Calculated properties

amorphous Hf0.7Mg0.3O1.7 on WSe2 monolayer / dielectric-dependent PBE0 (remark: a learned potential made the glass; this method failed its lab check) / calculated band gap of the dielectric: 6.087 eV
In in place of Si at the interface of TiSi(001) on Si(111), 0.49×10¹⁴ per cm² / r2SCAN (remark: a nearly equal site gives another shift; an idealized interface; this method failed its lab check) / electron barrier change due to interface doping, Φ_Bn(doped) − Φ_Bn(clean): 0.09 eV